Calculated properties

Q: What does SOGGA give for a (10-11) slab of barium nitride (Ba2N) in R-3m (t_film = 16.8 Å)?
A: The surface energy is 0.3 J/m2.

Task: estimate the DFT (PBEsol) result for a (100) slab of tin mercury sulfide (Sn2HgS3) in I4/mmm (t_film = 8.1 Å).
Answer: surface energy 0.2 J/m2

Q: What does DFT (PBEsol) give for the (10-10) surface of Pt3B2 in R-3c (6.8 Å film)?
A: The surface energy is 2.0 J/m2.

Q: What does hybrid DFT (HSE06) give for a (100)-oriented intermetallic SrAg2In5 surface in Immm (t_film = 11.0 Å) (remark: doubtful: it includes the strain energy of another functional's geometry)?
A: The surface energy is 0.6 J/m2.

Q: What does MACE-MPA-0 (machine-learned potential) give for a (10-10) slab of cadmium oxide (CdO) in P6_3/mmc (t_film = 10.0 Å)?
A: The surface energy is 0.6 J/m2.
Experiment gives CdO (Fm-3m) a mean surface energy of 0.5 J/m² (rough surface enthalpy from heat of dissolution of powder, heat of solution calorimetry).

Task: estimate the HISS result for a (010)-oriented ordered Mg0.4Cd0.6S0.4Se0.6 surface in Cm (t_film = 6.3 Å) (remark: doubtful: it includes the strain energy of another functional's geometry).
Answer: surface energy 0.5 J/m2

Task: estimate the DFT (PBEsol) result for a (001)-oriented SrPo surface in Fm-3m (t_film = 13.5 Å).
Answer: surface energy 0.3 J/m2

Task: estimate the DFT (PBEsol) result for a (11-20) slab of lithium ruthenium oxide (LiRuO3) in R3c (t_film = 7.5 Å).
Answer: surface energy 1.2 J/m2

Task: estimate the SevenNet-0 (machine-learned potential) result for a (100)-oriented paramontroseite VO2 surface in Pnma (t_film = 18.5 Å).
Answer: surface energy 0.6 J/m2

Task: estimate the DFT (PBEsol) result for a (100)-oriented intermetallic YbAu3 surface in Pmmn (t_film = 4.9 Å).
Answer: surface energy 0.9 J/m2

Q: What does hybrid DFT (HSE06) give for a (010) slab of strontium copper bismuth selenide (SrCuBiSe3) in P2_1/m (t_film = 4.1 Å)?
A: The surface energy is 0.4 J/m2.

Task: estimate the SevenNet-0 (machine-learned potential) result for the (10-10) surface of HfPdAs in P-62m (5.7 Å film).
Answer: surface energy 1.1 J/m2

Task: estimate the r2SCAN+D3(BJ)+SOC result for the (110) surface of AgCu2Al in P4mm (10.9 Å film) (remark: doubtful: it includes the strain energy of another functional's geometry).
Answer: surface energy 1.6 J/m2

Q: What does DFT (r2SCAN) give for a (111) slab of scandium iridium boride (Sc2Ir6B) in Fm-3m (t_film = 18.4 Å)?
A: The surface energy is 2.6 J/m2.

Q: What does DFT (r2SCAN) give for a (100) slab of tantalum ruthenium germanide (TaRu2Ge) in I4/mmm (t_film = 8.3 Å)?
A: The surface energy is 2.4 J/m2.

Task: estimate the hybrid DFT (HSE06) result for the (001) surface of ZnWO4 in P21/c (10.3 Å film).
Answer: surface energy 0.5 J/m2